Computed values

Calculations on a freestanding sheet of monoclinic HfNbSe4 (space group P2/m) (1 layer) with PBE+D3(BJ) (remark: doubtful) yield an average DOS within approximately ±0.2 eV of the Fermi level of 0.463 states/eV per atom.

Calculations on a slab cut parallel to the (10-11) plane of Sb (about 11 Å thick) with GGA-PBE (remark: doubtful: a label or description may not fit the structure that was computed) yield an average DOS within approximately ±0.2 eV of the Fermi level of 0.154 states/eV per atom.

With PW91, we obtain for InGaTe2 (space group R-3m) an average DOS within approximately ±0.2 eV of the Fermi level of 0.451 states/eV per atom and a Fermi-surface average of vF of 8.041 10⁵ m/s.

With PW91, we obtain for the tetragonal WSi2 (001) surface (space group I4/mmm) (11.7 Å film) an average DOS within approximately ±0.2 eV of the Fermi level of 0.500 states/eV per atom.

With GGA-PBEsol, we obtain for the orthorhombic PtNi2Al3 (010) surface (space group Cmmm) (18.5 Å film) an average DOS within approximately ±0.2 eV of the Fermi level of 0.385 states/eV per atom.

Calculations on the tetragonal Al2Cd (100) surface (space group I4/mmm) (7.6 Å film) with GGA-PBE yield an average DOS within approximately ±0.2 eV of the Fermi level of 0.386 states/eV per atom.

Calculations on a slab cut parallel to the (010) plane of TiSi2 (about 10 Å thick) with GGA-PBE yield an average DOS within approximately ±0.2 eV of the Fermi level of 0.543 states/eV per atom.

Calculations on Mn2Fe2Co (space group C2/m) with optB86b-vdW yield an average DOS within approximately ±0.2 eV of the Fermi level of 1.423 states/eV per atom, a spin polarization around the Fermi energy of 13.22 % and a maximum local spin moment of 2.146 Bohr magnetons.